Computed values

compound, space group, case, functional, remark, result
Cu2GeMgTe4, I-4, -, r2SCAN, -, calculated lowest direct band-gap energy E_dir 0.279 eV
Al8As7Sb, P-4m2, -, PBEsol, doubtful, "mean electronic dielectric constant ε∞ 9.901; mean κ_lat (T = 300 K) 39.43 W m⁻¹ K⁻¹; basal-plane (⊥ c) lattice thermal conductivity at room temperature 39.76 W m⁻¹ K⁻¹; lattice thermal conductivity κL along c at room temperature 38.78 W m⁻¹ K⁻¹; isotopically pure lattice thermal conductivity κ_pure at room temperature, averaged over x, y and z 39.68 W m⁻¹ K⁻¹; zero-frequency electronic refractive index (directional average) 3.147"
FeTa5, P4/mmm, "(100) biaxial strain, ε = +1.2%", r2SCAN+rVV10, -, calculated Eg 0.0 eV
SnGe5C2, R3m, -0.75% biaxial strain in the (0001) plane, r2SCAN, -, ε⊥ (normal to the (0001) plane) 0.199 %